Computed values

Formula  System  Theory  Result
second transition state in the aqueous cleavage of the Si-N bond of Si(NH2)3-NHSi(NH2)3 (a cluster model of silicon nitride) by acid hydrolysis with H3O⁺  3 further explicit waters, etchant at 1 mol/L, associative path; at this point: H transfer  ωB97M-V/SMD//B3LYP-D4  Wiberg bond index (WBI) for the Si-N bond to the departing group 0.72; IAO net charge q(Si) of the central atom 1.72 e; IAO atomic charge on the departing N atom -1.19 e
sixth intermediate in the aqueous cleavage of the Si-N bond of Si(NH2)2F-NHSiH3 (a cluster model of silicon nitride) by water (helped by H3PO4)  3 further explicit waters, etchant at 1 mol/L, associative path; at this point: adduct  ωB97M-V/SMD//B3LYP-D4  Wiberg bond index (WBI) for the Si-N bond to the departing group 0.63; IAO net charge q(Si) of the central atom 1.79 e; IAO atomic charge on the departing N atom -1.14 e
first TS on the Si-N cleavage pathway for NH2O⁻ attack on the silicon nitride model cluster Si(NH2)3-N(SiH3)2 (solvent: water)  3 further explicit waters, etchant at 1 mol/L, associative path; at this point: Si-O forms  ωB97M-V/SMD//B3LYP-D4  Wiberg bond index (WBI) for the Si-N bond to the departing group 0.68; IAO net charge q(Si) of the central atom 1.72 e; IAO atomic charge on the departing N atom -1.33 e; Wiberg bond index of the forming Si–O bond 0.11
eighth transition state in the aqueous cleavage of the Si-N bond of Si(NH2)3-NHSi(CH3)3 (a cluster model of SiCN) by H3PO4  3 further explicit waters, etchant at 1 mol/L, associative path; at this point: H transfer  ωB97M-V/SMD//B3LYP-D4  Wiberg bond index (WBI) for the Si-N bond to the departing group 0.43; IAO net charge q(Si) of the central atom 1.73 e; IAO atomic charge on the departing N atom -0.91 e